DFT results

| Crystal | System | Functional | Remark | Activation barrier (from the adsorbed state) [eV] | Transition-state energy (relative to the separated reactants) [eV] | Reverse barrier [eV] |
|---|---|---|---|---|---|---|
| α-quartz SiO2(10-10) with 7.6 vicinal silanols per nm² | etch step (*O)3SiF + HCl(g) → (*O)2SiClF + *OH (HCl breaking the Si-O back bond), 1.31 nm² supercell | rev-vdW-DF2//r2SCAN+rVV10 | r2SCAN+rVV10 missed its lab check on barriers | 2.03 | 1.54 | 1.33 |